Calculations on a surface Ru atom (bonded to 9 Ru, and to I of the adsorbate; 1.2 Å below the adsorbate-free surface's top heavy atom) beside intact adsorbed EtI on Ru(0001), with a quarter layer of O in hcp hollows (2×2) (coverage 0.99 per nm²) with r2SCAN+rVV10 yield a shortest bond length Ru-Ru of 2.58 Å, a longest bond length Ru-Ru of 2.72 Å and a bond length Ru-I (to the adsorbate) of 2.71 Å.